At the PBEsol+U level, LaRhSi [No. 129] shows a D(E) averaged from about 0.2 eV below to about 0.2 eV above EF of 0.830 states/eV per atom. According to DFT (LDA), MgSc2Rh [No. 99] (6 GPa) has a D(E) averaged from about 0.2 eV below to about 0.2 eV above EF of 1.288 states/eV per atom, a mean Fermi speed of 1.807 10⁵ m/s and a highest spin moment of any atom of 0.000 μB. According to OFR2, ZrNb2Mo3 [P4/mmm] has a D(E) averaged from about 0.2 eV below to about 0.2 eV above EF of 1.052 states/eV per atom. According to DFT-HSE06, WNb2Al [No. 123] has a D(E) averaged from about 0.2 eV below to about 0.2 eV above EF of 0.525 states/eV per atom, a mean Fermi speed of 3.805 10⁵ m/s, a Voigt–Reuss–Hill shear modulus of 86.38 GPa, a Young's modulus (Voigt–Reuss–Hill average) of 225.9 GPa, an elastic tensor component C11 of 282.5 GPa and an elastic tensor component C12 of 165.2 GPa. At the PBEsol+SOC level, D019 WCo3 ((0001) in-plane biaxial strain of -3%, no out-of-plane cell relaxation) shows a D(E) averaged from about 0.2 eV below to about 0.2 eV above EF of 0.858 states/eV per atom, a highest spin moment of any atom of 0.240 μB and a maximum on-site orbital magnetic moment (absolute value) of 0.008 μB. According to rev-vdW-DF2, NbWSSe3 [No. 156] has a D(E) averaged from about 0.2 eV below to about 0.2 eV above EF of 0.467 states/eV per atom. At the LAK level, CoGe2 [No. 12] shows a D(E) averaged from about 0.2 eV below to about 0.2 eV above EF of 0.441 states/eV per atom. At the DFT-r2SCAN level, WPd2 [No. 71] (+3% (001) biaxial strain) shows a D(E) averaged from about 0.2 eV below to about 0.2 eV above EF of 0.562 states/eV per atom, a mean Fermi speed of 5.324 10⁵ m/s, an energy difference ΔE with respect to the unstrained lattice of 39.04 meV/atom and an average in-plane normal stress (+ tensile, − compressive) of 13.30 GPa. At the TM level, Pd3GeSi2 [P4/mmm] shows a D(E) averaged from about 0.2 eV below to about 0.2 eV above EF of 0.392 states/eV per atom. According to r2SCAN+rVV10, PdCu2 [No. 139] has a D(E) averaged from about 0.2 eV below to about 0.2 eV above EF of 0.255 states/eV per atom and a mean Fermi speed of 9.139 10⁵ m/s. According to TASK, Pd4S [No. 114] (+2% uniaxial deformation along [110]) has a D(E) averaged from about 0.2 eV below to about 0.2 eV above EF of 0.489 states/eV per atom. According to DFT-HSE06, Pd3Ir3GeSi2 [P-6] (on the lattice of Pd3Ni3GeSi2) has a D(E) averaged from about 0.2 eV below to about 0.2 eV above EF of 0.430 states/eV per atom. According to DFT-PBEsol, MgHfPt4Zn2 [No. 123] has a D(E) averaged from about 0.2 eV below to about 0.2 eV above EF of 0.304 states/eV per atom, an elastic tensor component C11 of 293.2 GPa, an elastic tensor component C12 of 97.66 GPa, an elastic tensor component C13 of 131.0 GPa, an elastic tensor component C33 of 324.4 GPa and an elastic tensor component C44 of 72.06 GPa. According to DFT-PBEsol, alpha-Sn [Fd-3m] (+0.5% biaxial strain in the (110) plane) has a D(E) averaged from about 0.2 eV below to about 0.2 eV above EF of 0.074 states/eV per atom, an energy difference ΔE with respect to the unstrained lattice of 0.390 meV/atom and an average in-plane normal stress (+ tensile, − compressive) of 0.371 GPa. At the DFT-PBEsol level, TiCu2 [No. 227] shows a D(E) averaged from about 0.2 eV below to about 0.2 eV above EF of 1.219 states/eV per atom, a DOS spin polarization near EF of 40.71 %, a Voigt–Reuss–Hill shear modulus of 60.35 GPa, a Young's modulus (Voigt–Reuss–Hill average) of 159.5 GPa, a direction-averaged Drude plasma frequency of 3.550 eV and a ρ0λ averaged over transport directions of 11.94 10⁻¹⁶ Ω m². According to HISS, AgIr2CuAl4 [No. 99] has a D(E) averaged from about 0.2 eV below to about 0.2 eV above EF of 0.205 states/eV per atom.